{"formula": "Cl impurity in the Σ5 (001) twist GB of bcc Mo", "case": "Mo substitutional site, 1.4 Å off the boundary plane, 1 solute/0.99 nm²", "xc": "r2SCAN", "remark": "this method missed its lab check; the solute relaxes over 1 Å off that site", "segregation energy from a substitutional site in bulk Mo (negative if bound) [eV]": -1.91}
{"formula": "Pd at the Mo(110)/TiN(001) coincidence interface", "case": "one impurity atom per 0.84 nm², near-coincidence match of 12:10 surface cells, in-plane rotation 26.2°, misfit accommodated by straining TiN -1.9% and -4.1%", "xc": "r2SCAN", "remark": "not checked against measurements; an idealized interface, with no sites tried inside the TiN", "segregation energy from a substitutional site in bulk Mo (negative if bound) (most stable site) [eV]": -1.26}
{"formula": "Nb at the coincidence interface between Mo(110) and bilayer graphene", "case": "solute coverage of one atom per 1.12 nm², surface unit cells matched 16:22, relative rotation 6.2°, -0.1% and -2.6% strain on graphene", "xc": "rev-vdW-DF2", "remark": "not checked against measurements; an idealized interface, with no sites tried inside the graphene", "segregation energy from a substitutional site in bulk Mo (negative if bound) (most stable site) [eV]": -0.51}
{"formula": "P at the Mo(110)/N-terminated wurtzite AlN(000-1) coincidence interface", "case": "one impurity atom per 0.84 nm², near-coincidence match of 6:5 surface cells, in-plane rotation 19.5°, misfit accommodated by straining AlN 1.4% and -0.6%", "xc": "r2SCAN", "remark": "not checked against measurements; an idealized interface, with no sites tried inside the AlN", "segregation energy from a substitutional site in bulk Mo (negative if bound) (most stable site) [eV]": -1.58}